Simulation summary

[r²SCAN] LaAgAl3 (Cmcm): ħω_p (intraband, unscreened) = 4.30 eV, lowest principal unscreened plasma frequency = 3.90 eV, lowest plasmon energy ħω_pl = 12.89 eV, plasmonic quality factor −ε_1/ε_2 at 633 nm = 0.09, solar absorptivity of the opaque material = 40 %, visible light transmittance of a 10 nm film = 22 %
[r2SCAN+rVV10] Sb3Te (Cmcm): Te 5p orbital occupancy per atom = 4.1, occupied Te 5p band centre relative to E_F = -3.54 eV
[r²SCAN] HfCu4In (F-43m) (remark: metallic, and in good metals electrons carry most of the heat): ratio of bulk to shear moduli (K/G) = 3.12, speed of longitudinal sound waves = 4.44 km/s, S-wave velocity V_S = 2.10 km/s, mean sound velocity v_m = 2.37 km/s, θ_D = 290 K, κ_min = 0.81 W/(m K)
[r2SCAN+rVV10] TiP2Se6 (Fdd2): V/N = 27.9 Å^3/atom
[r²SCAN] Bi2CdO6 (P321): enthalpy of formation = -0.99 eV/atom
[r²SCAN] Li2PdH2 (I4/mmm): mean Bader charge on lithium atoms = 0.87 e, mean Bader charge on palladium atoms = -0.65 e, mean Bader charge on hydrogen atoms = -0.55 e
[r²SCAN] ScNbH4 (P4/mmm): absorptive part of the interband relative permittivity at 0.5 eV = 58, absorptive part of the interband relative permittivity at 0.75 eV = 46, absorptive part of the interband relative permittivity at 1 eV = 33, absorptive part of the interband relative permittivity at 1.25 eV = 21, absorptive part of the interband relative permittivity at 1.5 eV = 16, absorptive part of the interband relative permittivity at 2 eV = 13
[r2SCAN+U] Cu(HSO4)2 (P2_1/c): net magnetization = 0.08 μ_B/atom
[r²SCAN] SrYPd4In2 (P-6m2): plasma energy ħω_p = 5.14 eV, RMS Fermi velocity = 6.43 ×10⁵ m/s, resistivity–mean free path product (ρλ) = 12.9 ×10⁻¹⁶ Ω m², minimum plasma frequency = 3.37 eV, highest plasma frequency ω_p in any direction = 5.82 eV, product of resistivity and electron mean free path along the most favourable axis = 10.2 ×10⁻¹⁶ Ω m²
[r2SCAN+rVV10] 6R-TaSe2: Ta 5d orbital occupancy per atom = 3.9, Se 4p orbital occupancy per atom = 4.3, occupied Se 4p band centre relative to E_F = -3.52 eV
[r2SCAN+rVV10] RbSmHgTe3 (Cmcm): V_zz(Rb) = -0.38 ×10²¹ V/m², Rb quadrupolar asymmetry parameter η_Q = 0.46, abs(C_Q) for Rb = 1.22 MHz, maximum rubidium nuclear quadrupole resonance (NQR) frequency = 0.632 MHz
[r2SCAN+rVV10] Ba4Ga2Te2S5 (P4/mbm): mean Bader charge on barium atoms = 1.47 e, mean Bader charge on gallium atoms = 1.02 e, mean Bader charge on tellurium atoms = -0.79 e, mean Bader charge on sulfur atoms = -1.26 e